{"formula": "Cs3CaSn2Br9", "sg": "P-3c1", "xc": "r2SCAN+rVV10", "density ρ [g cm⁻³]": 4.11, "decomposition energy (negative if stable) [meV/atom]": 13, "cohesive energy [eV atom⁻¹]": 3.30}
{"formula": "orthorhombic Ni3Ge2Si", "sg": "Pmmn", "xc": "r2SCAN meta-GGA", "density ρ [g cm⁻³]": 7.79, "decomposition energy (negative if stable) [meV/atom]": 133, "cohesive energy [eV atom⁻¹]": 4.62, "density of states at the Fermi level [per eV per atom]": 0.29}
{"formula": "rhombohedral Mg4TeSe3", "sg": "R-3m", "xc": "r2SCAN meta-GGA", "bulk modulus B_0 [GPa]": 61}
{"formula": "(201)-oriented orthorhombic TaHfYO6 surface", "sg": "P212121", "case": "against: GaAs", "xc": "band alignment (HSE06, as a correction to r2SCAN)", "remark": "about 0.6 eV less on a face of like energy", "minimum carrier injection barrier from GaAs at the lowest-energy surface in HSE06 [eV]": 2.13}